Simulation summary

| formula | system | functional | remark | largest free energy barrier at 25 °C measured from the reactants or any preceding minimum [kJ/mol] |
|---|---|---|---|---|
| aqueous oxidation of the Si-Si bond of Si(OSiH3)(SiH3)(OH)-SiH3 (a cluster model of silicon with oxygen) by peracetic acid | 3 additional H2O treated explicitly, etchant at 1 mol dm⁻³, oxidation in one elementary step as an alternative to the lowest route found | r2SCAN-D4/SMD//B3LYP-D4 | this method missed its lab check | 45.0 |